Calculated properties

| crystal | symmetry | functional | result |
|---|---|---|---|
| tetragonal hafnium zirconium silicide (HfZr$_5$Si$_4$) | #83 | DFT-r2SCAN | unscreened plasma energy of free electrons 3.43 eV; least unscreened plasma energy over polarisations 3.21 eV; lowest plasmon 17.96 eV; sunlight absorbed by an opaque piece 48 %; daylight through a 10 nm film 26 %; width of hyperbolic range 0.00 eV |
| cubic potassium strontium boride (KSrB$_{12}$) | #225 | DFT-r2SCAN | unscreened plasma energy of free electrons 3.72 eV; lowest plasmon 1.64 eV; width of clear window above plasmon 1.01 eV; sunlight absorbed by an opaque piece 62 %; daylight through a 10 nm film 93 %; mean interband ε2 from 800 to 2500 nm 6.0 |